{"formula": "4H-SiC(0001), with one OH on each top Si atom", "case": "band of the bend of OH bonded to Mo and Si (the lower in wavenumber of 2 such; one mode per cell) at the reacting site after the step O-H* + MoO2Cl2 → O-MoO2Cl* + HCl, 1.0 nm² cell", "xc": "r2SCAN+rVV10", "remark": "an idealized termination; the product may have lower forms", "ω_harm [1/cm]": 1035, "ω_harm (D in place of H) [1/cm]": 763}
{"formula": "hafnium(IV) carbide", "sg": "Fm-3m, #225", "case": "substitutional Pt impurity at the Hf site (Pt(Hf)), chemical-potential range limited by precipitation of the pure elements or by vacancies forming spontaneously, without other compounds as competing phases", "xc": "RPBE on r2SCAN geometries", "remark": "not checked against measurements", "solution energy of Pt under Hf-rich conditions, relative to bulk Pt [eV]": 4.11, "solution energy of Pt under C-rich conditions, relative to bulk Pt [eV]": 2.99}
{"formula": "amorphous Ga-Zn-O with Ga:Zn = 2:1", "case": "Ga atom (bonded to 4 O; 3.56 Å from the defect) at an O vacancy holding one H (charge +1; as H on metal; the missing O was bonded to 3 Ga; nearest metals Ga at 1.6 Å, Ga at 2.2 Å, Ga at 2.7 Å, Zn at 3.2 Å and Ga at 3.5 Å)", "xc": "DFT-r2SCAN", "remark": "such values missed their lab check; a learned potential made the glass", "⁷¹Ga QCC (C_Q) [MHz]": -9.4, "quadrupole asymmetry parameter η": 0.70}
{"formula": "hydroxylated (-111)-oriented monoclinic HfO2 surface with 2.3 × 10¹⁴ terminal and 2.3 × 10¹⁴ bridging OH per cm²", "case": "band of the bend of OH bonded to Hf (one mode per cell) at the reacting site before the step O-H* + TiCl4 → O-TiCl3* + HCl, 1.3 nm² per periodic cell", "xc": "rev-vdW-DF2", "remark": "not checked against measurements", "surface-normal component of the infrared intensity per cell [km/mol]": 20}
{"formula": "silanol-terminated SiO2 (α-cristobalite, (101) face) with 4.9 single ≡Si–OH sites per nm²", "case": "O atom (bonded to C and Zr; one of 4 alike) of intact adsorbed Zr(OiPr)4, at a coverage of 0.61/nm²", "xc": "r2SCAN ΔSCF on r2SCAN+rVV10 geometries", "remark": "not checked against measurements; at best metastable, as a reacted form is lower", "core-level O 1s binding-energy shift (relative to O bonded to C and Zr in gaseous Zr(OiPr)4) [eV]": -0.16, "initial-state part of the O 1s shift (relative to O bonded to C and Zr in gaseous Zr(OiPr)4) [eV]": 0.42, "final-state (screening) part of the O 1s shift (relative to O bonded to C and Zr in gaseous Zr(OiPr)4) [eV]": -0.58}
{"formula": "In dangling bond with two As and two O back-bonds close to the interface between Al2O3 and the In-terminated InAs(001) surface", "case": "1.0 Å into the InAs from interface 1, the upper cation-terminated (001) face of InAs against Al2O3, total charge 0, reaction: In-H → bare In + H in a nearby bond", "xc": "DFT-r2SCAN", "remark": "one path at one site in one model; the bonds that change differ from those named; HSE06 and r2SCAN have different tops; a lower spin state wasn't relaxed; only H's modes are counted; not checked against measurements", "zero-point energy of the transition state minus that of the reactant state, with hydrogen [eV]": -0.098, "ZPE correction to the forward barrier (D) [eV]": -0.069, "zero-point vibrational energy correction to the reverse activation barrier, ordinary hydrogen (¹H) [eV]": -0.090, "change in reverse barrier height due to zero-point energy, D case [eV]": -0.064, "ZPE(final state) − ZPE(initial state), H isotope [eV]": -0.008, "ΔZPE of reaction for D [eV]": -0.005}
{"formula": "the aqueous cleavage of the Si-O bond of Si(OH)F2-OH by two HF", "case": "3 further explicit waters, etchant at 1 mol/L, its parts already together, associative path", "xc": "ωB97M-V/C-PCM//B3LYP-D4", "remark": "this method missed its lab check", "free energy of activation ΔG_act (25 °C, max. rise from reactants or any prior minimum) [kJ mol⁻¹]": 51.8, "log10 of the Eyring rate constant per bond (s⁻¹) at 25 °C and 1 M preassociated etchant": 3.7}
{"formula": "R3m InGaZnO4 with Hf substituted for 4% of the Zn atoms (4.9×10²⁰ cm⁻³)", "case": "crystalline, separate Ga and Zn layers, periodic dopants (q = 0), undoped r2SCAN cell, w/o SOC", "xc": "DFT-r2SCAN", "remark": "not checked against measurements", "avg. energy of the Hf d level in the CB (vs. VBM) [eV]": 5.20, "lower edge of the Hf d level in the conduction band relative to the VBM [eV]": 5.18, "upper edge of the hafnium d resonance in the conduction band with respect to the valence-band maximum [eV]": 5.25, "electron occupancy of the resonant Hf d level in the CB [%]": 0.0, "Hf site-projected character of the CB-resonant Hf d state [%]": 42}
{"formula": "surface reaction CH3N(C)CHCH(O)N(CH2)CH3_ads → CH3N(C)CHCH(O)N(CH)CH3_ads + H_ads on single-crystal Co(0001)", "xc": "harmonic transition-state theory on r2SCAN+rVV10//rev-vdW-DF2", "remark": "the same calculation in rev-vdW-DF2 missed its lab check on barriers; its magnetic state may differ from rev-vdW-DF2's", "log10(k_f/s⁻¹) at 200 °C": 6.2, "log10(k_f/s⁻¹) at 300 °C": 7.5, "log10(k_f/s⁻¹) at 400 °C": 8.4, "base-10 logarithm of the per-site reverse rate constant in s⁻¹ at 300 °C and unit coverages": 5.2}
{"formula": "interstitial-type H defect near the boundary of non-crystalline La2O3 on non-crystalline SiO2", "case": "layer: amorphous La2O3, distance from interface 1: 5.5 Å, bonded atoms: 1 La + 1 O (charge +2), 4 La (charge -1)", "xc": "DFT-HSE06", "remark": "one site in one model; the H stays a proton, with its electrons on the stack's own atoms", "net magnetic moment (spin only) in charge state 0 [Bohr magnetons]": 1, "distance from the H atom to its nearest bonded neighbor, O, in the 0 charge state [Å]": 0.987, "IAO-based partial atomic charge on H at total charge 0 [e]": 0.28, "maximum Hirshfeld spin moment on a single atom (La), charge state 0 [Bohr magnetons]": 0.27}
{"formula": "the gas-phase dissociation VCl3(OtBu) → VCl3 + OtBu", "xc": "B2GP-PLYP-D3(BJ)//ωB97X-D3(BJ)", "remark": "not checked against measurements", "bond dissociation energy (BDE) at 0 K [eV]": 3.86}
{"formula": "amorphous Ga-Zn-O with Ga:Zn = 1:5", "case": "Zn atom (bonded to 4 O at 1.94 to 2.13 Å) (the higher in coupling of 2 such), melt-quench model no. 3, without defects", "xc": "r2SCAN with semicore states", "remark": "such values missed their lab check; a learned potential made the glass", "⁶⁷Zn NMR quadrupolar coupling parameter C_Q [MHz]": 40.9}
{"formula": "InP (F-43m) with Ga on 1.56% of the In sites (3.1×10²⁰ cm⁻³)", "case": "periodic array of neutral dopants, at the undoped r2SCAN+rVV10 lattice, no spin-orbit coupling", "xc": "DFT-r2SCAN", "remark": "not checked against measurements", "impurity scattering potential for electrons (rms matrix element times cell volume) at q = 0.93 Å⁻¹ and 0.88 eV from the conduction band edge [eV Å³]": 60}
{"formula": "polar o-HfO2 co-doped with cation-site La (6.25%) and anion-site H (3.12%)", "case": "zero stress, one Hf30La2O62H2 SQS supercell, best unconstrained minimum-energy path found for switching 32 f.u.", "xc": "DFT-PBEsol", "remark": "not checked against measurements", "energy barrier to polarisation reversal, ΔE_b [meV per formula unit]": 40.3}
{"formula": "RuCp2 adsorbed on β-Si3N4(0001) with 6.0 Si-H and 6.0 NH per nm²", "case": "molecular adsorption, coverage 0.67 nm⁻²", "xc": "r2SCAN+rVV10", "Q_Bader(adsorbate), net [e]": 0.00, "vacuum level shift ΔE_vac due to adsorption [eV]": -0.19}
{"formula": "iron monoaluminide", "sg": "Pm-3m, #221", "case": "under (110)[001] shear, all other stress components relaxed", "xc": "DFT-r2SCAN", "remark": "a lower, probably false magnetic state was set aside; run without spin, though a magnetic state lies lower at the highest stress", "shear stress (true) at 1.4% applied shear strain [GPa]": 2.28, "shear stress (true) at 3.5% applied shear strain [GPa]": 5.65, "shear stress (true) at 7% applied shear strain [GPa]": 10.9, "shear stress (true) at 10.5% applied shear strain [GPa]": 15.6, "shear stress (true) at 14% applied shear strain [GPa]": 19.3}
{"formula": "V_O–H complex near the a-HfO2/a-SiO2 interface, model 2", "case": "distance from interface 1 into the amorphous HfO2: 0.3 Å", "xc": "DFT-HSE06", "remark": "one site in one model; a lower structure may be missing; not checked against measurements", "reaction energy of passivation with H2 as the atomic reservoir, E_F at midgap of amorphous HfO2 (negative if exothermic) [eV]": -0.11}
{"formula": "GaN(0001), with three F for every four top Ga atoms", "case": "ligand transfer F* + Si(CH3)4 → CH3* + SiF(CH3)3, which hands CH3 to a top Ga atom (originally bonded to 3 N and 3 F), 1.40 nm² cell", "xc": "RPBE//r2SCAN+rVV10", "remark": "r2SCAN+rVV10 missed its lab check on barriers; a higher saddle may lie on the way; the polar slab has an unscreened field", "activation energy from the adsorbed state [eV]": 0.47, "transition-state energy relative to the separated reactants [eV]": 0.85, "activation energy of the reverse reaction, measured from the adsorbed products [eV]": 1.07}
{"formula": "amorphous Ga-Zn-O with Ga:Zn = 5:1", "case": "Ga atom (neighbours O at 1.80, 1.82 and 1.86 Å; nearest metal Ga at 2.59 Å; 2.47 Å from the defect) at an O vacancy holding one H (charge 0; as H on metal; the missing O was bonded to 3 Ga; nearest metals Ga at 1.8 Å, Ga at 1.9 Å, Ga at 2.5 Å, Ga at 3.0 Å and Zn at 3.0 Å)", "xc": "HSE06 on r2SCAN geometries", "remark": "not checked against measurements; a learned potential made the glass; this method's Ga and In couplings were 30 to 70% too small in two measured radicals; the isotropic part lacks core polarization; this form is never the stable one in HSE06", "A_iso(⁶⁹Ga) [MHz]": 396, "⁶⁹Ga principal HFCC (smallest in magnitude) [MHz]": 344, "principal ⁶⁹Ga hyperfine coupling constant of intermediate magnitude [MHz]": 349, "largest-magnitude principal value of the ⁶⁹Ga hyperfine tensor [MHz]": 494}
{"formula": "amorphous In-Ga-O with In:Ga = 1:5", "case": "O atom (bonded to 1 In and 2 Ga; 3.51 Å from the defect) at interstitial H (charge -1; as H on metal; nearest metals Ga at 1.6 Å, Ga at 2.9 Å, In at 3.4 Å, In at 3.4 Å and Ga at 3.5 Å)", "xc": "HSE06 on r2SCAN geometries", "remark": "such values missed their lab check; a learned potential made the glass; usually not the lowest form at this charge", "¹⁷O quadrupolar coupling constant C_Q [MHz]": 5.53}
{"formula": "reaction Ni(NO)* → Ni* + NO* on Ni/Si-terminated NiSi(010) (axes b < a < c)", "xc": "rev-vdW-DF2", "remark": "this method puts whole depositions too far uphill", "ΔE of reaction with adsorbates at infinite separation [eV]": -0.51}
{"formula": "reaction Si2H6* → SiH3SiH2* + H* on Ru/Si-terminated CsCl-type RuSi(110) with 6.2 CO per nm² preadsorbed", "case": "slab cell with a surface area of 0.97 nm²", "xc": "optB88-vdW//rev-vdW-DF2", "remark": "the same calculation in rev-vdW-DF2 missed its lab check on clean surfaces' barriers; the saddle has no imaginary mode on a rigid slab; it binds differently on the clean surface; the top lies below the separated reactants or products", "coverage-induced shift of the transition-state energy from its clean-surface value, both relative to the gas phase [eV]": 1.51}
{"formula": "adsorbate-free Rh (111) facet", "case": "O atom (bonded to Mo) of intact adsorbed MoOCl4, at a coverage of 1.01/nm²", "xc": "RPBE ΔSCF on r2SCAN+rVV10 geometries", "remark": "its lab check passed, but had no case like this; at best metastable, as a reacted form is lower; a charge-transfer final state, so the main line may lie higher", "O 1s binding energy (referenced to the Fermi level, calibrated to one measured line) [eV]": 530.07}
{"formula": "interstitial C near the interface of Al2O3 on 4H-SiC(0001)", "case": "1.1 Å into the amorphous Al2O3 from interface 1, the Si face, (0001), of 4H-SiC against Al2O3, bonded to 1 Al + 2 O at charge +2, bonded to 3 Al + 1 O at charge -2, Fermi level at the VBM of 4H-SiC, against graphite", "xc": "DFT-r2SCAN", "remark": "one site in one model; includes a wider rearrangement of the stack; not checked against measurements", "E_form(q = +1) [eV]": 2.97, "E_form(q = 0) [eV]": 4.23}